First-principles data

[r2SCAN with semicore states] In-Zn-O in the amorphous phase (In:Zn at. ratio 1:2), O atom (bonded to 2 In and 2 Zn at 1.98 to 2.15 Å), melt-quench model no. 6, without defects (remark: such values missed their lab check; a learned potential made the glass; the sign means little, as η is near 1): quadrupole coupling C_Q of ¹⁷O = 1.81 MHz
[r2SCAN+rVV10] NO precursor or reactant on a fluorinated hexagonal wurtzite ZnO(10-10) surface with 11.9 fluorine atoms per nm², molecular adsorption, coverage 0.75 nm⁻² (remark: not checked against measurements; the gap nearly closes, so it's sensitive to the cell and method; the surface is metastable, as it has a lower form): adsorption energy (negative if bound) = -0.40 eV
[optB88-vdW on rev-vdW-DF2 geometries] bare (0001)-oriented cobalt surface, ordered monolayer of the thiol C6H5F9S (R-SH → RS* + ½ H2, R = 1H,1H,2H,2H-perfluorohexyl), molecular coverage 3.17 nm⁻², 1 per periodic cell (remark: not checked against measurements; noisy by about 0.05 eV): work function of the uncoated surface = 5.23 eV
[DFT (r2SCAN)] RuAl (ruthenium monoaluminide) in Pm-3m, #221, substitutional Mn-Mn pair on Al sites, CsCl type, 108-site supercell, r = 5.18 Å (lattice-site distance 5.17 Å), 1 common host neighbour, ferromagnetic configuration: change in the relaxation volume on pairing = 0.1 Å³, largest displacement of a host atom = 0.02 Å, Bader charge of Mn = 0.71 e, shortest Mn-Ru distance = 2.57 Å, displacement of Mn off the lattice site = 0.01 Å
[RPBE on r2SCAN geometries] HfN (hafnium(III) nitride) in Fm-3m, #225, Zr in solid solution, Δμi ≤ 0 and vacancy E_f ≥ 0 as the only bounds on the rich limits, no limits from other compounds (remark: the same calculation in r2SCAN missed its lab check): equilibrium activation energy of diffusion by Hf vacancies, from its most stable site (Hf-rich) = 5.20 eV, equilibrium activation energy of diffusion by Hf vacancies, from its most stable site (N-rich) = 4.44 eV
[DFT (r2SCAN)] GaN (gallium mononitride), B_Ga-Ga_i associate, charge 0, Cs symmetry, local vibrational mode: the 3rd highest of 4, in a phonon gap (remark: its lab check passed, but had no case like this): isotope shift of the harmonic wavenumber (¹⁰B in place of ¹¹B at the defect's B) = 5.4 cm-1, isotope shift of the harmonic wavenumber (¹⁵N in place of ¹⁴N at an N 1.32 Å from the defect's B) = -6.0 cm-1
[B2GP-PLYP-D3(BJ)//ωB97X-D3(BJ)] gas-phase dissociative ionization e⁻ + Ni(OH)(dmap) → Ni(OH) + dmap⁺ (rearranged) + 2 e⁻, dmap: 1-dimethylamino-2-propoxo (remark: not checked against measurements; spin-contaminated; an electronic state is unsure): thermochemical threshold energy at 0 K = 9.22 eV
[r2SCAN+rVV10] pair of identically oriented GaS monolayers stacked as AbbA BccB, biaxial strain of +2%, stacking sequence read from the bottom up, capital letters denote anions (remark: not checked against measurements): valence band maximum relative to the vacuum above (at 0.17 of the way from Γ to M) = -6.083 eV, share of the valence band maximum on layer 1 from the bottom = 50 %, share of the valence band maximum on layer 2 from the bottom = 50 %, conduction band minimum relative to the vacuum above (at M) = -3.872 eV, share of the conduction band minimum on layer 1 from the bottom = 48 %, share of the conduction band minimum on layer 2 from the bottom = 52 %
[r2SCAN on HSE06 geometries] rutile titanium(IV) oxide, Ru_Ti center, charge -1, spin 1/2, about D2h symmetry, nucleus: O with 2 Ti at 1.93 to 1.94 Å and 1 Ru at 2.00 Å, 2.0 Å from the atom with the most spin, mean of 2 alike (remark: in a test radical the isotropic part was over 25% off the all-electron value): isotropic ¹⁷O hyperfine coupling a = -2.54 MHz, axial ¹⁷O hyperfine coupling b (A∥ = a + 2b) = -6.51 MHz
[rev-vdW-DF2] subsurface interstitial H under the W(100) surface, 1.2 H atoms/nm², most stable site 2.15 to 4.3 Å deep: absorption energy (H taken from gaseous ½ H2, negative if exothermic) = 0.82 eV
[r2SCAN on r2SCAN+rVV10 geometries] a-HfO2 with OH coverage of 6.7 nm⁻², surface O atom (bonded to H and Hf, and to Hf of the adsorbate; accepting an H bond from O; 1.7 Å below the adsorbate-free surface's top heavy atom) beside the adsorbed product of the step O-Hf(C5H5)(NMe2)2* + H2O → O-Hf(C5H5)(NMe2)(OH)* + HNMe2 (earlier: HfCp(NMe2)3 binds at O-H and loses NMe2 as HNMe2), surface concentration Γ = 0.84 nm⁻² (remark: one small patch, and a learned potential made the glass; the product may have lower forms): Bader charge of O (ground state) = -1.32 e, Bader charge of O (with the core hole, counting its charge) = -0.83 e
[DFT (r2SCAN)] Be on Ru's site in amorphous Ru50Ta50, mean over sites (remark: a learned potential made the glass): magnetic moment of Be = 0 μB, distance from Be to its nearest atom = 2.34 Å